{"compound": "SiO2 on biaxially strained Si0.75Ge0.25(001) (in-plane lattice constant of Si)", "system": "Si dangling bond (backed by two Si and one Ge, a model of the Pb1 centre) near the interface, 1.0 Å into the Si0.75Ge0.25 from interface 1, total charge -1, reaction: Si-H → bare Si + H in a nearby bond", "method": "DFT-HSE06", "remark": "one path at one site in one model; this method missed its lab check", "energy of the transition state relative to the neutral passivated site alone and an electron at the conduction edge of Si0.75Ge0.25 [eV]": 2.87}
{"compound": "4H-carborundum", "system": "Cl_C–As_Si complex, 4H polytype, charge -1, spin 1/2, on the hexagonal site of C and the hexagonal site of Si, about C1 symmetry, nucleus: C with 4 Si at 1.87 to 1.89 Å, 4.41 Å from the atom with the most spin", "method": "DD-PBE0 on HSE06 geometries", "isotropic ¹³C hyperfine coupling constant [MHz]": 27.8, "dipolar ¹³C hyperfine coupling constant T (A∥ = a_iso + 2T) [MHz]": 1.15, "Voronoi spin population of the atom [electrons]": 0.014}